Computed values

With r2SCAN+D4, we obtain for triclinic PN₃S₂Cl₄ (#1) a crystallographic density D_x of 2.05 g/cm3 and a formation energy with respect to competing phases of 284 meV atom⁻¹.

Calculations on orthorhombic Ca₂IrO₄ (#55) with r2SCAN yield a largest atomic magnetic moment of 0.46 μB, a saturation magnetisation μ_0M_s of 0.00 T, a spin polarization ratio at the Fermi energy (absolute value) of 0.0 % and an E(lowest non-FM order) − E(FM) of -2 meV per magnetic atom.

Calculations on tetragonal manganese(II) metavanadate (#122) with r2SCAN+U yield a net spin moment of 0.00 μB/atom.

Calculations on orthorhombic BiCuSBr₂ (#63) with r2SCAN+rVV10 yield a net spin moment of 0.00 μB/atom.

Calculations on monoclinic Ca₄Zr₃Ta₂F₃₀ (#12) with PBE0 yield a net spin moment of 0.00 μB/atom.

Calculations on orthorhombic LiSr₂AlSi₂ (#72) with r2SCAN yield a net spin moment of 0.00 μB/atom.

With r2SCAN, we obtain for monoclinic Na₂Gd₂HgO₅ (#11) a largest atomic magnetic moment of 6.85 μB, a saturation magnetisation μ_0M_s of 0.00 T and an E(lowest non-FM order) − E(FM) of -4 meV per magnetic atom.

With r2SCAN, we obtain for cubic MgSn (#225) a net spin moment of 0.00 μB/atom.

Calculations on monoclinic triiron tetraoxide (#11) with r2SCAN+U yield a crystallographic density D_x of 4.98 g/cm3 and a formation energy with respect to competing phases of 40 meV atom⁻¹. Experiment gives Fe3O4 (Fd-3m) a density of 5.2 g/cm³ (293 K).

Calculations on orthorhombic Mn₂VO₆ (#60) with r2SCAN+U yield a computed energy gap of 0.00 eV.

Calculations on trigonal sodium tellurate(IV) (#147) with r2SCAN yield a net spin moment of 0.00 μB/atom.

Calculations on hexagonal sodium manganese trichloride (#182) with r2SCAN+U yield a formation enthalpy of -1.75 eV/atom. When NaMnCl3 (R-3) is measured, the formation enthalpy is -214.5 kcal/mol (298 K, solution calorimetry).

With r2SCAN, we obtain for rhombohedral RbLaS₂ (#166) a formation enthalpy of -2.18 eV/atom.

Calculations on tetragonal Cu₂ZnTiS₄ (#82) (temperature: 300, doping: 20) with a constant relaxation time in r2SCAN with spin-orbit coupling yield a S (n-type, 10²⁰ cm⁻³, 300 K, constant τ) of -126 uV/K and a p-type Seebeck coefficient S (CRTA, p = 10²⁰ cm⁻³, T = 300 K) of 302 uV/K.

With r2SCAN, we obtain for K4CuO4 (P-1) a largest atomic magnetic moment of 0.43 μB, a saturation magnetisation μ_0M_s of 0.07 T and an E(lowest non-FM order) − E(FM) of 0.0 meV per magnetic atom.

Calculations on tetragonal MnTlAs (#129) (double counting: fixed, kelvin: 600) with PBEsol+DMFT at 600 K with a fixed double counting, paramagnetic yield a DMFT spectral gap in the paramagnetic state of 0.0 eV, a maximum single-axis long-lived local moment of the paramagnetic phase from DMFT of 3.6 μB and a max. local √⟨m_z²⟩ (DMFT) of 3.72 μB.

Calculations on orthorhombic NaCuV₂O₆ (#23) with r2SCAN yield a largest atomic magnetic moment of 0.39 μB, a saturation magnetisation μ_0M_s of 0.00 T and a spin polarization ratio at the Fermi energy (absolute value) of 93 %.

With a learned potential, we obtain for rhombohedral Sr₃Mn₂O₈ (#166) an energy difference E_alt − E_crystal for the most stable alternative structure found by a search (both relaxed solely with a machine-learning potential) of 68 meV atom⁻¹.

With r2SCAN, we obtain for rhombohedral BeCN₂ (#160) a net spin moment of 0.00 μB/atom.

Calculations on monoclinic YZrTaO₆ (#15) with r2SCAN yield a shear modulus of elasticity of 56 GPa and an E of 148 GPa.

Calculations on LaCuI (P-3m1) with PBE yield a net spin moment of 0.00 μB/atom.

With r2SCAN+rVV10, we obtain for orthorhombic Cs₂La₃YCl₁₄ (#63) a mean atomic volume of 29.2 Å³/atom.

With r2SCAN, we obtain for tetragonal Dy₂MgSi₂ (#127) a Dy-d PDOS at E_F of 0.47 per eV per Dy atom.

With r2SCAN, we obtain for tetragonal Ba₃MnGe (#129) a mean atomic volume of 44.9 Å³/atom.

With r2SCAN, we obtain for orthorhombic K₃MnAs₂ (#72) a formation enthalpy of -0.54 eV/atom.

With HSE06, we obtain for monoclinic KInSn₂S₆ (#8) a computed min. direct gap of 2.80 eV.

With HSE06, we obtain for rhombohedral Cs₂Zr(BO₃)₂ (#166) a computed energy gap of 5.19 eV.

Calculations on 1T'-tantalum(IV) telluride (#12) with PBE yield a crystallographic density D_x of 8.63 g/cm3, a formation energy with respect to competing phases of -32 meV atom⁻¹, a crystal binding energy relative to isolated atoms of 4.68 eV/atom and a total DOS at the Fermi energy of 0.37 per eV per atom. In the lab, it shows a density of 9.4 g/cm³.

Calculations on orthorhombic Fe₃Al₂B₂ (#65) with r2SCAN yield a formation enthalpy of -0.27 eV/atom.

With r2SCAN+U, we obtain for monoclinic SrV₂(P₂)(PO₄)₂ (#12) a computed min. direct gap of 1.03 eV.

Calculations on tetragonal BaBiO₂Cl (#115) with r2SCAN+rVV10 yield a crystallographic density D_x of 6.33 g/cm3, a formation energy with respect to competing phases of 25 meV atom⁻¹ and a crystal binding energy relative to isolated atoms of 4.64 eV/atom.

Calculations on orthorhombic RbTbCdTe₃ (#63) with HSE06 (remark: 4f levels left out) yield a computed min. direct gap of 2.25 eV.